First-principles data

WC run on cubic Laves phase PbAu₂, (110) in-plane biaxial strain of +2.4% (remark: doubtful) finished: energy relative to the unstrained structure = 9.270 meV per atom
PBE+D3(BJ) run on BiSbTe₃ (space group No. 166), +1.5% uniaxial strain parallel to [11̄00] finished: energy relative to the unstrained structure = 1.121 meV per atom, σ (uniaxial, tension positive) = 0.748 GPa
PBEsol run on Ge3Si (space group P3m1), +5.4% shear strain between [1-100] and [0001] finished: energy relative to the unstrained structure = 7.966 meV per atom, shear stress τ = 2.161 GPa
PBE+rVV10L run on ZrSe₂ (space group No. 164), -4.5% uniaxial strain parallel to [112̄0] finished: energy relative to the unstrained structure = 16.86 meV per atom, σ (uniaxial, tension positive) = -4.530 GPa
PBE+D3(BJ) run on In4Te2SeS (space group P3m1), -4.5% biaxial strain in the (0001) plane, other dimensions held (remark: doubtful) finished: energy relative to the unstrained structure = 33.23 meV per atom
MACE-MPA-0+D3(BJ) (machine-learned potential) run on MgGeN₂ (space group No. 166), (0001) in-plane biaxial strain of -2% finished: energy relative to the unstrained structure = 13.89 meV per atom, mean in-plane stress (negative in compression) = -12.22 GPa
r²SCAN run on TaPO₅ (space group No. 15), (100) in-plane biaxial strain of -2.4% finished: energy relative to the unstrained structure = 11.39 meV per atom, mean in-plane stress (negative in compression) = -5.700 GPa
GFN1-xTB (tight binding) run on Pb₆OTe₅ (space group No. 12), (001) in-plane biaxial strain of -2.4% finished: energy relative to the unstrained structure = 16.91 meV per atom, mean in-plane stress (negative in compression) = -4.156 GPa
PET-OMat-S (machine-learned potential) run on NiSe (space group No. 131), +3% uniaxial strain parallel to [001] finished: energy relative to the unstrained structure = 4.815 meV per atom, σ (uniaxial, tension positive) = 2.740 GPa
PET-OMat-S+D3(BJ) (machine-learned potential) run on VLuS₄ (space group No. 141), -3% uniaxial strain parallel to [110] finished: energy relative to the unstrained structure = 1.303 meV per atom, σ (uniaxial, tension positive) = -0.619 GPa
GFN1-xTB (tight binding) run on Al2PAs (space group P-4m2), +2.4% biaxial strain in the (001) plane finished: energy relative to the unstrained structure = 6.710 meV per atom, mean in-plane stress (negative in compression) = 2.011 GPa
GFN1-xTB (tight binding) run on InAlPAs (space group No. 160), (112̄0) in-plane biaxial strain of +1.6% finished: energy relative to the unstrained structure = 3.462 meV per atom, mean in-plane stress (negative in compression) = 1.560 GPa